First-principles data

DFT-HSE06 run on CdHgTe2 in R3m, (11-20) surface, 4.7 Å film finished: IP = 5.70 eV
HSE06@PBE run on BCT-ZnO, (110) face, t_film = 5.9 Å finished: IP = 7.86 eV [measured: ZnO (P63mc): ionisation energy 7.7 eV (hole-blocking layer, quoted as HOMO level)]